Crystal & Space group & System & Functional & Remark & Static dielectric constant & expt. \\
\hline
RbCsO & F-43m, #216 & - & PBEsol & - & 12.9 & - \\
NaLaHf2O6 & R3 & - & r2SCAN & - & 46.2 & - \\
SbInSe3 & R3c & - & r2SCAN & doubtful & 30.2 & - \\
Lu2Si2O7 & C2/m & - & PBEsol & - & 9.0 & - \\
RbNaZnS2 & C2/c, #15 & on the lattice of CsNaZnS2 & r2SCAN & - & 10.8 & - \\
Be2Cd2Se3S & Cm, #8 & - & r2SCAN+D3(BJ) & - & 9.3 & - \\
Cs2AgAuTiS4 & C222, #21 & at 1.5 GPa & PBEsol & - & 9.2 & - \\
CsRbLi2S2 & P4mm, #99 & - & PBEsol & - & 8.9 & - \\
calcium zirconate & R3c, #161 & - & PBEsol & - & 22.9 & CaZrO3 (perovskite, Pnma): static permittivity 28 (ceramic) \\
Cs2SI4Br2 & I4/mmm & - & PBEsol & doubtful & 12.3 & - \\
Ag2RbPS4 & I-42m & on the lattice of Na2RbPS4 & r2SCAN & - & 13.8 & - \\
LiAlC2O6 & R-3, #148 & - & PBEsol & - & 8.0 & - \\